First-principles data

At the RPBE+D4 level, Ru diffusion along the coincidence interface of Cu(111) with two sheets of graphene (matched at 12:13 surface cells, rotated by 16.1°, graphene strained by -1.5% and -1.5%) (remark: the same calculation in r2SCAN missed its lab check; an idealized interface) shows an energy of the substitutional Ru above the most stable state of Ru there of 0.00 eV and an energy of the pair of substitutional Ru and a vacancy on Cu sites above the most stable state of Ru there of 1.08 eV.